Ru(CH3C(O)CHC(CH2)O)(acac)2 adsorbed on Ru(10-11), acac: acetylacetonate | optB88-vdW//rev-vdW-DF2 (remark: the same calculation in rev-vdW-DF2 missed its lab check; close to its periodic image, so may depend on the cell's size) | formation energy (against Ru(s), CH4(g), H2O(g) and H2(g)) 11.04 eV
flake-C13 adsorbed on Rh(111), flake-C13: three fused rings of six bare carbon atoms, around one that they share | optB88-vdW//rev-vdW-DF2 (remark: the same calculation in rev-vdW-DF2 missed its lab check) | formation energy (against CH4(g) and H2(g)) 20.92 eV